Si(100)-(2×1), with one H on each dimer atom, reaction GeCl4 → GeCl3* + Cl*, 1.18 nm² cell by rev-vdW-DF2//r²SCAN+rVV10 (remark: not checked against measurements) => reaction energy (from the separated reactants to the adsorbed products) -0.90 eV
reaction Mo(C6H6)2* → Mo(cyclo[CCHCHCHCHCH])(C6H6)* + H* on Si-terminated tetragonal MoSi2(112) by rev-vdW-DF2 (remark: this method puts whole depositions too far uphill) => reaction energy (each species adsorbed separately) -1.95 eV
amorphous HfO2 with 6.7 OH per nm², reaction O-[C3H9Si]* + HfCpCl3 → O-Hf(C5H5)Cl2* + [C3H9Si]Cl (HfCpCl3 = trichloro(cyclopentadienyl)hafnium) at a full inhibitor layer of (dimethylamino)trimethylsilane (bound by SiMe3(NMe2) + H* → SiC3H9* + C2H7N; 2.5 per nm²), 1.19 nm² cell by HSE06-D3(BJ)//r²SCAN+rVV10 (remark: not checked against measurements; one patch of a glass that a learned potential made) => reaction energy (from the separated reactants to the separated products) 0.33 eV
surface reaction CH₃C_ads → CH₂C_ads + H_ads on single-crystal Cu(111) by rev-vdW-DF2 (remark: not checked against measurements) => reaction energy (each species adsorbed separately) 0.29 eV